Simulation summary

crystal & symmetry & case & theory & remark & result & observed \\
\hline
Ba2PbMoO6 & P21/c & - & r2SCAN+rVV10 & - & average volume per atom 16 Å3/atom & - \\
Hf$_{32}$O$_{15}$N$_{32}$ & P1, no. 1 & ($\bar{1}$11)-oriented surface & r²SCAN & - & surface formation energy 1.5 J m⁻² & - \\
KTl$_{3}$MnV$_{2}$TeO$_{12}$ & P1, no. 1 & - & r²SCAN & - & rigidity modulus 14 GPa; elastic modulus (E) 38 GPa & - \\
Mg$_{32}$OTe$_{31}$ & P$\bar{4}$3m, no. 215 & - & r2SCAN+rVV10 & - & average volume per atom 32 Å3/atom & - \\
CsLu$_{2}$CuTeSe$_{3}$ & P3m1, no. 156 & - & r2SCAN+rVV10 & - & average volume per atom 28 Å3/atom & - \\
InRe$_{3}$N$_{6}$ & P$\bar{6}$2m, no. 189 & elements: metals & r²SCAN & - & lowest antisite pair formation energy 9.50 eV & - \\
SrLaTe$_{2}$ & P4/mmm, no. 123 & - & r2SCAN+rVV10 & - & heat of formation -1.9 eV atom⁻¹ & - \\
SrNi$_{4}$B & Pnma, no. 62 & (001)-oriented surface, alternative slab cut, spin polarization off & r²SCAN & - & surface formation energy 1.3 J m⁻² & - \\
HfTi$_{2}$CN$_{2}$ & Immm, no. 71 & - & r²SCAN & - & heat of formation -1.6 eV atom⁻¹ & - \\
Sc$_{3}$Cu$_{11}$ & Immm, no. 71 & - & r²SCAN & - & heat of formation -0.1 eV atom⁻¹ & - \\
ScNiCu$_{2}$ & Pmmn, no. 59 & - & r²SCAN & - & average volume per atom 13 Å3/atom & - \\
Li$_{2}$Sn$_{3}$O$_{7}$ & C2, no. 5 & - & r2SCAN+rVV10 & - & magnetization M 0.0 Bohr magnetons per atom & - \\
CuPt-ordered Ga2SbAs & R3m & - & r2SCAN+rVV10 & - & rigidity modulus 39 GPa; elastic modulus (E) 97 GPa & - \\
ZrPtGe & F$\bar{4}$3m, no. 216 & - & r²SCAN & - & magnetization M 0.0 Bohr magnetons per atom & - \\
SrLaMgSbO6 & P21 & - & r²SCAN & - & crystallographic density D$_{x}$ 6.14 g cm⁻³; formation energy with respect to competing phases -44 meV per atom; cohesive energy E$_{c}$ 5.57 eV atom⁻¹ & - \\
Cr$_{2}$TiO$_{5}$ & C2/c, no. 15 & (10$\bar{1}$)-oriented surface & r²SCAN & on (10−1), N next to Cr and Ti, H to O & NH$_{3}$ dissociated-state energy with the fragments next to each other (r2SCAN meta-GGA) -1.16 eV & - \\
CaCuO$_{2}$ & P4/mmm, no. 123 & - & r2SCAN+U & - & magnetization M 0.0 Bohr magnetons per atom & - \\
HoNiGe$_{3}$ & Cmmm, no. 65 & - & r²SCAN & - & incompressibility 109 GPa & - \\
Li$_{3}$N & P6$_{3}$/m, no. 176 & (11$\bar{2}$0)-oriented surface & r²SCAN & - & surface formation energy 0.7 J m⁻² & - \\
AlIr$_{2}$O$_{6}$ & P2$_{1}$/c, no. 14 & (11$\bar{1}$)-oriented surface & r²SCAN & - & surface formation energy 1.6 J m⁻² & - \\
Lu$_{2}$WO$_{6}$ & P2/c, no. 13 & - & r²SCAN & - & magnetization M 0.0 Bohr magnetons per atom & - \\
BaRu2B2 & I4/mmm & - & r²SCAN & - & incompressibility 97 GPa & - \\
Li$_{2}$HfO$_{3}$ & C2/c, no. 15 & - & HSE & - & heat of formation -2.9 eV atom⁻¹ & formation enthalpy -1774 kJ/mol (monoclinic, 298 K) \\
Sr$_{4}$Bi$_{2}$Se & I$\bar{4}$2d, no. 122 & neutral vacancy on the Se sublattice ($\mathrm{V_{Se}}$) & r²SCAN & - & vacancy-induced Δμ$_{tot}$ 0.00 Bohr magnetons & - \\
AgHg$_{2}$BS$_{4}$ & Pmn2$_{1}$, no. 31 & - & HSE06 with spin-orbit coupling & - & E$_{g}$,dir − E$_{g}$ (HSE06+SOC) 0.00 eV; spin–orbit lowering of the HSE06 gap E$_{g}$ 0.01 eV & - \\
Sr$_{2}$Si$_{5}$N$_{8}$ & Cc, no. 9 & - & r²SCAN & - & magnetization M 0.0 Bohr magnetons per atom & - \\
Sn3Sb4 & R-3m & - & r2SCAN+rVV10 & - & average volume per atom 29 Å3/atom & - \\
Bi$_{2}$CdO$_{6}$ & P321, no. 150 & - & r²SCAN & - & incompressibility 121 GPa & - \\
AlSiTe & R$\bar{3}$m, no. 166 & - & an optimally tuned hybrid with spin-orbit coupling & - & theoretical VBM–CBM gap 1.6 eV & - \\
CaGeWO$_{6}$ & Pna2$_{1}$, no. 33 & - & r²SCAN & - & incompressibility 152 GPa & - \\
YTiSiH & P4/nmm & - & r²SCAN & the magnetic order is undecided & site magnetic moment (max.) 0.66 Bohr magnetons; net magnetization 0.00 T; absolute DOS spin polarization at E$_{F}$ 0.00 %; energy change from FM to the most stable non-FM ordering -1.3 meV per magnetic atom & - \\
ScTi2N3 & P4/nmm & (001) surface & r²SCAN & - & E$_{vac}$ − E$_{F}$ 2.1 eV & - \\